Calculated properties

formula & system & theory & remark & result \\
\hline
AlN(0001) with 75% NH2 and 25% NH3 on the top-layer Al sites & Cl atom (bonded to Mo; one of 2 alike) of intact adsorbed MoO2Cl2, coverage 1.00 per nm² & r2SCAN+rVV10 & the slab has an unscreened polarization field & interatomic distance between bonded Cl and Mo atoms 2.29 Å; height z (z = 0 at the top heavy atom of the adsorbate-free surface) 4.8 Å \\
amorphous InGaZnO4 & O atom (bonded to 2 In, 1 Ga and 1 Zn; 2.47 Å from the defect) at interstitial H (charge -1; as H on metal; nearest metals Ga at 1.8 Å, In at 2.0 Å, Ga at 2.9 Å, In at 2.9 Å and In at 3.0 Å) & r2SCAN & not checked against measurements; a learned potential made the glass; usually not the lowest form at this charge; without the cell's charged background, about 0.2 eV higher per unit of positive charge; with the core hole its sign may differ & initial-state oxygen 1s core-electron binding energy minus its mean value in the film without defects 0.04 eV; O 1s BE shift (initial state only, same atom, defective minus pristine) -0.20 eV \\
the gas-phase reaction TeHPh → TeH + Ph & - & ωB97M(2)//PBE0-D3(BJ) & not checked against measurements; spin-orbit coupling is treated only roughly & reaction enthalpy for bond cleavage at 298 K 271.5 kJ/mol \\
reaction MoO(acac)2(OH)* → MoO(acac)2* + OH* on Mo(321) & acac: acetylacetonate & harmonic transition-state theory on r2SCAN+rVV10//rev-vdW-DF2 & the same calculation in rev-vdW-DF2 missed its lab check on barriers & log10 of the forward rate coefficient in s⁻¹ at 200 °C 8.3; log10 of the forward rate coefficient in s⁻¹ at 300 °C 9.0; log10 of the forward rate coefficient in s⁻¹ at 400 °C 9.5; log10 of the reverse rate constant in s⁻¹ at 300 °C, per site at unit coverages 0.5 \\
a-GaZnO (Ga:Zn = 2:1) & O atom (neighbours Ga at 1.80 Å (which has 4 O), Ga at 1.90 Å (6 O), Zn at 1.99 Å (4 O)), defect-free, quenched sample 2 & LAK ΔSCF on r2SCAN geometries & not checked against measurements; a learned potential made the glass & O 1s core-level binding energy shift relative to the O average in the defect-free film -0.54 eV \\
SiH3 adsorbed on the (110) facet of Mo3Si with Si as the terminating layer & - & r2SCAN+rVV10//rev-vdW-DF2 & the same calculation in rev-vdW-DF2 missed its lab check & ΔE_form (ref. SiH4(g) and H2(g)) -1.31 eV \\
Ti in place of one Si atom in the top plane of the Si-terminated MnP-type RhSi(011) surface & axes b < a < c & BEEF-vdW on rescaled rev-vdW-DF2 geometries & the same calculation in rev-vdW-DF2 missed its lab check on pure metals & Ti-for-Si substitution energy vs. solid titanium and silicon 0.70 eV; E_seg (vs. equivalent site 4.2 Å deep, negative when this site is preferred) -0.37 eV \\
[Pb(H2O)6]²⁺ + NH3 ⇌ [Pb(NH3)(H2O)5]²⁺ + H2O in water & - & PBE0-D3(BJ)/SMD//B3LYP-D4 with no outer waters & the same calculation in ωB97M-V/SMD missed its lab check; the method's mean absolute error on like measurements is 8.8 log units & log K for binding at 25 °C 4.4 \\